Simulation summary

Q: What does r²SCAN give for Fr$_{2}$ScAgCl$_{6}$ (Fm-3m, #225)?
A: The cell volume per atom is 29.2 A^3/atom.

Q: What does HSE give for M'-LuTaO4 (P2/c)?
A: The calculated VBM–CBM gap is 5.68 eV.